When W substituting for Cu in Cu3N in Pm-3m (1 in 24) is calculated with LDA (remark: doubtful: the moment doesn't fit the electron count, so bands are partly filled on this k-mesh), the total spin magnetic moment of the cell is 1.407 Bohr magnetons and the largest atomic spin magnetic moment is 0.838 Bohr magnetons. When a neutral As vacancy in BaMgAsH in P4/nmm (32-atom cell) is calculated with r²SCAN, the total spin magnetic moment of the cell is 1.001 Bohr magnetons and the largest atomic spin magnetic moment is 0.022 Bohr magnetons. When the Te(At) defect in CaHOAt in C2/m (1 in 8) is calculated with DD-RSH-CAM (remark: doubtful), the total spin magnetic moment of the cell is 0.000 Bohr magnetons and the largest atomic spin magnetic moment is 0.000 Bohr magnetons. When the Pd(Rh) defect in MnRh2S4 in I41/amd (1 in 8) is calculated with PBEsol (remark: doubtful), the total spin magnetic moment of the cell is 0.184 Bohr magnetons and the largest atomic spin magnetic moment is 3.488 Bohr magnetons.